First-principles data

## MgRh3In2 (space group P-3m1), (10-10) surface, 7.7 Å film
r²SCAN results
work function: 4.35 eV

## BaIr$_2$Sn$_2$ (100) surface (space group P4/nmm, tetragonal), 4.5 Å thick
HSE06 results
remark: doubtful
work function: 3.32 eV

## GaLa$_2$Ni$_2$ (110) surface (space group Cmmm, orthorhombic), 11.3 Å thick
GGA-PBEsol results
work function: 2.55 eV

## CSbTi$_2$ (11$\bar{2}$0) surface (space group R$\bar{3}$m, rhombohedral), 6.4 Å thick
rev-vdW-DF2 results
work function: 4.00 eV

## PdSSn (010) surface (space group Pca2$_1$, orthorhombic), 12.2 Å thick
GGA-PBEsol results
work function: 4.14 eV

## FeNb$_8$ (001) surface (space group Fmmm, orthorhombic), 13.6 Å thick
r²SCAN results
work function: 4.62 eV

## NiAuSnSb (space group P3m1), (11-20) surface, 6.2 Å film
r²SCAN results
work function: 4.67 eV

## InZnZr$_4$ (010) surface (space group C2/m, monoclinic), 7.8 Å thick
r²SCAN results
work function: 3.41 eV